Computed values

crystal & space group & system & method & result \\
\hline
Sc₆Bi₂SbS₃ & No. 12 & +1.6% uniaxial strain along [010] & PBEsol & volume 21.0 Å³/atom \\
MgBe3S2Te2 & R3m & - & r2SCAN & average electron effective mass 0.39 m0 \\
CuGaSiSe₄ & No. 82 & - & PBEsol & K_0 44 GPa \\
SnGe5N8 & F-43m & - & BEEF-vdW & ν (Hill average) 0.224; H_V (empirical estimate) 19.41 GPa; v_L (polycrystal) 7.474 km s⁻¹; transverse wave speed c_T in a polycrystalline solid 4.459 km s⁻¹; elastic-constant Debye temperature T_D 662.8 K \\